## IrPt<sub>2</sub> [P-3m1]
SevenNet-0 (machine-learned potential) results
lowest Γ-point phonon frequency excluding acoustic modes (imaginary reported as negative): 48.46 cm-1

## Si<sub>2</sub>CGe [P-4m2]
r²SCAN results
lowest Γ-point phonon frequency excluding acoustic modes (imaginary reported as negative): 93.19 cm-1

## Nb<sub>5</sub>Pt [Cmmm]
HSE results
lowest Γ-point phonon frequency excluding acoustic modes (imaginary reported as negative): 90.27 cm-1

## CsLiI2 [P4/nmm]
r²SCAN results
lowest Γ-point phonon frequency excluding acoustic modes (imaginary reported as negative): 21.98 cm-1
mean high-frequency relative permittivity: 3.029
static refractive index n(0) averaged over directions: 1.740
birefringence Δn (n<sub>e</sub> − n<sub>o</sub>): -0.035

## Ti<sub>2</sub>Ni [I4/mmm], +2.4% (001) biaxial strain
PET-OMAD-S (machine-learned potential) results
lowest Γ-point phonon frequency excluding acoustic modes (imaginary reported as negative): 175.5 cm-1

## SiSe<sub>2</sub>F<sub>5</sub> [C2/m]
HSE06+D3(BJ) results
lowest Γ-point phonon frequency excluding acoustic modes (imaginary reported as negative): 43.99 cm-1

## SrMg2P2 [P-3m1], +0.8% uniaxial strain along [0001]
r²SCAN results
lowest Γ-point phonon frequency excluding acoustic modes (imaginary reported as negative): 126.9 cm-1
orientation-averaged phonon thermal conductivity at room temperature: 7.363 W/(m·K)
lattice contribution to the thermal conductivity normal to the c axis at room temperature: 8.095 W/(m·K)
κ<sub>L</sub> along the c axis at room temperature: 5.899 W/(m·K)
Tr(κ<sub>L</sub>)/3 at room temperature with zero isotopic mass variance: 7.472 W/(m·K)

## ordered Sr<sub>0.25</sub>Ba<sub>0.75</sub>S [P4/mmm]
r²SCAN results
lowest Γ-point phonon frequency excluding acoustic modes (imaginary reported as negative): 48.51 cm-1
orientation-averaged phonon thermal conductivity at room temperature: 4.676 W/(m·K)
lattice contribution to the thermal conductivity normal to the c axis at room temperature: 4.994 W/(m·K)
κ<sub>L</sub> along the c axis at room temperature: 4.041 W/(m·K)
Tr(κ<sub>L</sub>)/3 at room temperature with zero isotopic mass variance: 4.694 W/(m·K)

## CaYAgGa [F-43m]
PET-MAD-S 1.6 (machine-learned potential) results
lowest Γ-point phonon frequency excluding acoustic modes (imaginary reported as negative): 55.08 cm-1

## ZnNbF<sub>6</sub> [P312], at a pressure of 15 GPa
GGA-PBEsol results
lowest Γ-point phonon frequency excluding acoustic modes (imaginary reported as negative): 105.3 cm-1

## CdZn<sub>3</sub>Se<sub>3</sub>Te [P3m1], +1.5% axial strain in the [11-20] direction
r²SCAN results
lowest Γ-point phonon frequency excluding acoustic modes (imaginary reported as negative): 27.62 cm-1

## CdZn<sub>4</sub>SeTe<sub>4</sub> [R3m], -2.4% (10-10) biaxial strain
r²SCAN results
lowest Γ-point phonon frequency excluding acoustic modes (imaginary reported as negative): 23.62 cm-1